{"compound": "Cs₂MnBr₆", "space_group": "Fm3̄m", "system": "(110)-oriented surface, thickness t = 11.2 Å", "method": "PBEsol", "ionization potential (IP) [eV]": 6.16}
{"compound": "ordered HgS₀.₅Se₀.₅", "space_group": "I4̄2d", "system": "neutral V_{S} center, 32-atom cell, μi = μi(pure element)", "method": "PBEsol", "formation enthalpy [eV]": 1.94}